Fe4CoB2Si (Fmmm), Ga substituting for B, 1 in 8 | DFT-PBEsol (remark: doubtful: it relaxed to a cell whose proportions differ from the given one's by over 8%) | electronic density of states near the Fermi level (within about 0.4 eV) 0.996 states/eV per atom | degree of spin polarisation around EF -40.95 % | total magnetization of the cell 25.8 μ_B | maximum local spin moment 1.576 μ_B
Hf3Zr2S6Te4 (P1) | optB88-vdW | electronic density of states near the Fermi level (within about 0.4 eV) 0.218 states/eV per atom
Ba2Au4In3Sb (C222), cadmium substituting for indium (Cd_In) (5-fold site), 1 in 9 | DFT-r2SCAN | electronic density of states near the Fermi level (within about 0.4 eV) 0.480 states/eV per atom
LaCu4Al8 (Immm), neutral copper vacancy defect (Vac_Cu), 26-atom cell | DFT-PBEsol | electronic density of states near the Fermi level (within about 0.4 eV) 0.297 states/eV per atom
ScRhCuSi2 (I-4m2), neutral Si-on-Cu antisite, 25-atom cell | r2SCAN+rVV10 | electronic density of states near the Fermi level (within about 0.4 eV) 0.466 states/eV per atom
Nb3WAl2C2 (P3m1) | mBEEF | electronic density of states near the Fermi level (within about 0.4 eV) 0.366 states/eV per atom
RuCoNi2Al4 (P4/mmm), neutral aluminum-on-cobalt antisite defect (Al_Co), 32-atom cell | DFT-PBEsol | electronic density of states near the Fermi level (within about 0.4 eV) 0.410 states/eV per atom | degree of spin polarisation around EF -0.60 % | total magnetization of the cell 0.474 μ_B | maximum local spin moment 0.130 μ_B
Y5Rh2Ag (Fmmm), magnesium substituting for silver (Mg_Ag), 1 in 4 | DFT-PBEsol | electronic density of states near the Fermi level (within about 0.4 eV) 0.932 states/eV per atom
SrRh2P2 (I4/mmm), neutral phosphorus-on-rhodium antisite defect (P_Rh), 25-atom cell | DFT-PBEsol | electronic density of states near the Fermi level (within about 0.4 eV) 0.485 states/eV per atom
Mg4Ag3Ga (P4/mmm), cadmium substituting for silver (Cd_Ag) (site 2 of 2), 1 in 12 | DFT-HSE06 (remark: doubtful) | electronic density of states near the Fermi level (within about 0.4 eV) 0.248 states/eV per atom
Mn3FeSi4 (R3), gold substituting for iron (Au_Fe), 1 in 4 | DFT (LDA) | electronic density of states near the Fermi level (within about 0.4 eV) 0.908 states/eV per atom | degree of spin polarisation around EF -8.06 % | total magnetization of the cell 6.222 μ_B | maximum local spin moment 0.562 μ_B
Ba2CuO3 (Immm), tin substituting for copper (Sn_Cu), 1 in 5 | rMS-RPBEl | electronic density of states near the Fermi level (within about 0.4 eV) 0.168 states/eV per atom
Ti2PtPd (Cmmm), neutral O interstitial, 32-atom cell | DFT-PBEsol | electronic density of states near the Fermi level (within about 0.4 eV) 1.007 states/eV per atom
LaScZn2 (P4/mmm) | DFT-PBEsol | electronic density of states near the Fermi level (within about 0.4 eV) 0.928 states/eV per atom
Ba3Cu3Si2 (R-3m), neutral barium vacancy defect (Vac_Ba) (14-fold site), 32-atom cell | r2SCAN+SOC | electronic density of states near the Fermi level (within about 0.4 eV) 0.335 states/eV per atom
Ni7B3 (P63mc), neutral nickel vacancy defect (Vac_Ni) (site 1 of 3), 40-atom cell | r2SCAN-L | electronic density of states near the Fermi level (within about 0.4 eV) 0.601 states/eV per atom
Rh3CuGa4 (C2/m) | r2SCAN+rVV10 | electronic density of states near the Fermi level (within about 0.4 eV) 0.301 states/eV per atom
Nb6AgHg3 (Amm2) | HISS | electronic density of states near the Fermi level (within about 0.4 eV) 0.373 states/eV per atom | excess enthalpy over a mechanical mixture of I4/mmm Nb3Ag2 and I4/mmm Nb3Hg2 -23.46 meV atom⁻¹
auricupride (AuCu3) | r2SCAN+rVV10 | electronic density of states near the Fermi level (within about 0.4 eV) 0.281 states/eV per atom
Au4Ag4Sn (I4/mmm) | MS-B86bl | electronic density of states near the Fermi level (within about 0.4 eV) 0.283 states/eV per atom
PtAu2 (I4/mmm), iron substituting for platinum (Fe_Pt), 1 in 9 | r2SCAN+rVV10 (remark: doubtful) | electronic density of states near the Fermi level (within about 0.4 eV) 0.454 states/eV per atom | total magnetization of the cell 3.816 μ_B
Ta2GaC MAX phase, sodium substituting for tantalum (Na_Ta), 1 in 16 | HISS | electronic density of states near the Fermi level (within about 0.4 eV) 0.248 states/eV per atom
HfZr2V2N5 (R-3m), neutral N vacancy (next to 3 V and 3 Zr), 40-atom cell | DFT-r2SCAN | electronic density of states near the Fermi level (within about 0.4 eV) 0.496 states/eV per atom | degree of spin polarisation around EF 43.28 % | total magnetization of the cell 14.35 μ_B | maximum local spin moment 1.718 μ_B
TiNiSb (F-43m), Sn substituting for Sb, 1 in 8 | r2SCAN+SOC | electronic density of states near the Fermi level (within about 0.4 eV) 1.093 states/eV per atom